With r²SCAN+rVV10 shifted to the HSE06 gap, we obtain for GaBiSe3 [P21/m, no. 11] a static refractive index n(0) of 2.98, a high-frequency dielectric constant ε_∞ of 8.91, an index of refraction n for 589 nm light of 3.53, a long-wavelength Δn of 0.441, a birefringence at 589 nm of 0.744 and a direct absorption onset at α = 1 μm⁻¹ of 1.77 eV.

Calculations on TlYS2O8 [C2/m, no. 12] with r²SCAN shifted to the HSE06 gap + SOC yield a static refractive index n(0) of 1.64, a high-frequency dielectric constant ε_∞ of 2.67, an index of refraction n for 589 nm light of 1.65, a long-wavelength Δn of 0.024, a birefringence at 589 nm of 0.025 and a ν_d of 50.

Calculations on AlLaBa2Te5 [Cmc21, no. 36] with r²SCAN+rVV10 shifted to the HSE06 gap yield a static refractive index n(0) of 2.62, a high-frequency dielectric constant ε_∞ of 6.89, an index of refraction n for 589 nm light of 2.93, a long-wavelength Δn of 0.056, a birefringence at 589 nm of 0.169 and a direct absorption onset at α = 1 μm⁻¹ of 1.92 eV.

With r²SCAN+rVV10 shifted to the HSE06 gap, we obtain for NpCs2Br2Cl4 [I4/mmm, no. 139] a static refractive index n(0) of 1.75, a high-frequency dielectric constant ε_∞ of 3.07, an index of refraction n for 589 nm light of 1.78, a long-wavelength Δn of 0.028, a birefringence at 589 nm of 0.034 and a ν_d of 34.

With r²SCAN+rVV10 shifted to the HSE06 gap, we obtain for Cu2RbSbBr6 [R-3, no. 148] a static refractive index n(0) of 2.02, a high-frequency dielectric constant ε_∞ of 4.10, an index of refraction n for 589 nm light of 2.16, a long-wavelength Δn of 0.181, a birefringence at 589 nm of 0.245 and a ν_d of 8.9.

With r²SCAN+rVV10 shifted to the HSE06 gap, we obtain for SiAsSe [Pnna] a static refractive index n(0) of 2.81, a high-frequency dielectric constant ε_∞ of 7.87, an index of refraction n for 589 nm light of 3.05, a long-wavelength Δn of 0.212, a birefringence at 589 nm of 0.285 and a ν_d of 8.7.

Calculations on TcBa2F8 [C2/m, no. 12] with r²SCAN shifted to the HSE06 gap yield a static refractive index n(0) of 1.52, a high-frequency dielectric constant ε_∞ of 2.31, an index of refraction n for 589 nm light of 1.53, a long-wavelength Δn of 0.041, a birefringence at 589 nm of 0.043 and a ν_d of 65.

With r²SCAN+rVV10 shifted to the HSE06 gap, we obtain for Mg2NaRbAs2 [P4mm, no. 99] a static refractive index n(0) of 2.61, a high-frequency dielectric constant ε_∞ of 6.82, an index of refraction n for 589 nm light of 3.02, a long-wavelength Δn of 0.008, a birefringence at 589 nm of 0.254 and a direct absorption onset at α = 1 μm⁻¹ of 1.59 eV.

With r²SCAN shifted to the HSE06 gap, we obtain for Cs2TlBiF6 [Fm-3m] a static refractive index n(0) of 1.69, a high-frequency dielectric constant ε_∞ of 2.84, an index of refraction n for 589 nm light of 1.72, a ν_d of 23, a direct absorption onset at α = 1 μm⁻¹ of 3.91 eV and a theoretical onset energy in excess of the band gap E_g of 0.01 eV.

Calculations on NbLi2KSe4 [I-42m, no. 121] with r²SCAN+rVV10 shifted to the HSE06 gap yield a static refractive index n(0) of 2.39, a high-frequency dielectric constant ε_∞ of 5.71, an index of refraction n for 589 nm light of 2.70, a long-wavelength Δn of 0.001, a birefringence at 589 nm of 0.065 and a direct absorption onset at α = 1 μm⁻¹ of 2.36 eV.

With r²SCAN+rVV10 shifted to the HSE06 gap, we obtain for Ca7SCl12 [R-3, no. 148] a static refractive index n(0) of 1.68, a high-frequency dielectric constant ε_∞ of 2.81, an index of refraction n for 589 nm light of 1.70, a long-wavelength Δn of 0.008, a birefringence at 589 nm of 0.008 and a ν_d of 41.

Calculations on RbK2TlBr4 [P2/m] with r²SCAN+rVV10 shifted to the HSE06 gap yield a static refractive index n(0) of 1.75, a high-frequency dielectric constant ε_∞ of 3.07, an index of refraction n for 589 nm light of 1.79, a long-wavelength Δn of 0.009, a birefringence at 589 nm of 0.010 and a ν_d of 25.

With r²SCAN shifted to the HSE06 gap, we obtain for CuCa2O2F2 [I4/mmm, no. 139] a static refractive index n(0) of 1.99, a high-frequency dielectric constant ε_∞ of 3.95, an index of refraction n for 589 nm light of 2.13, a long-wavelength Δn of 0.482, a birefringence at 589 nm of 0.653 and a direct absorption onset at α = 1 μm⁻¹ of 3.55 eV.

With r²SCAN shifted to the HSE06 gap, we obtain for InBaF5 [P212121, no. 19] a static refractive index n(0) of 1.56, a high-frequency dielectric constant ε_∞ of 2.44, an index of refraction n for 589 nm light of 1.57, a long-wavelength Δn of 0.020, a birefringence at 589 nm of 0.021 and a ν_d of 80.

With r²SCAN+U shifted to the HSE06 gap, we obtain for Fr4Mn3F10 [I4/mmm] a static refractive index n(0) of 1.62, a high-frequency dielectric constant ε_∞ of 2.61, an index of refraction n for 589 nm light of 1.63, a long-wavelength Δn of 0.000, a birefringence at 589 nm of 0.000 and a ν_d of 70.

Calculations on Ga2PbI6 [R3, no. 146] with r²SCAN+rVV10 shifted to the HSE06 gap yield a static refractive index n(0) of 2.29, a high-frequency dielectric constant ε_∞ of 5.26, an index of refraction n for 589 nm light of 2.46, a long-wavelength Δn of 0.018, a birefringence at 589 nm of 0.023 and a ν_d of 9.4.